Calculations on O substituting for N (site 3 of 3) in Sc3In2AlN6 (P-3m1) (1 in 18) with DFT (r2SCAN) yield a substitution energy of -1.80 eV.

Calculations on the point defect I_Cl in cubic francium platinum chloride (Fr2PtCl6) (Fm-3m, No. 225) (on 1 of 24 sublattice sites) with DFT (PBEsol) yield a substitution energy of 0.55 eV.

With PET-OMat-S+D3(BJ) (machine-learned potential), we obtain for the point defect Al_Ge in monoclinic Cu2GeK2S4 (P2/c, No. 13) (on 1 of 4 sublattice sites) a substitution energy of -1.78 eV.

Calculations on the point defect Br_Se (site 2 of 2) in rhombohedral SSeTe2Zn4 (R3m, No. 160) (on 1 of 6 sublattice sites) with DFT (LDA) (remark: doubtful: it includes the strain energy of another functional's geometry) yield a substitution energy of 0.97 eV.

With DFT (r2SCAN), we obtain for the point defect Fe_Ni in cubic Sc-Rh-Ni-Zn compound ScRhNiZn (F-43m, No. 216) (on 1 of 8 sublattice sites) a substitution energy of 1.40 eV.

Calculations on Nb substituting for Sc in ScRuNiZn (F-43m) (1 in 8) with DFT (PBEsol) yield a substitution energy of -0.12 eV.

Calculations on the point defect Ir_Pt in FeSi-type AlPt (on 1 of 16 sublattice sites) with DFT (LDA) (remark: doubtful: it includes the strain energy of another functional's geometry) yield a substitution energy of 0.63 eV.

With hybrid DFT (HSE06), we obtain for the point defect Te_Sb in trigonal Au2Ca2PSb (P3m1, No. 156) (on 1 of 9 sublattice sites) (remark: doubtful) a substitution energy of 0.20 eV.